{"formula": "Zr3TiO8", "sg": "P-43m, no. 215", "xc": "r²SCAN-L", "atomic volume [Å^3/atom]": 11.0}
{"formula": "Y2Pd3ZnSi4", "sg": "P-4m2", "case": "+1% biaxial strain in the (001) plane", "xc": "PBEsol", "electronic density of states near the Fermi level (within about 0.2 eV) [states/eV per atom]": 0.293, "energy difference ΔE with respect to the unstrained lattice [meV atom⁻¹]": 1.296, "average in-plane stress (tensile positive) [GPa]": 1.262}
{"formula": "In3N2As", "sg": "I-4m2", "xc": "PBEsol", "remark": "without LO-TO splitting", "top zone-centre optical mode [cm-1]": 476}
{"formula": "MnCr6Ga6", "sg": "Immm, no. 71", "xc": "SCAN", "remark": "doubtful", "net spin moment [μB/atom]": 0.43}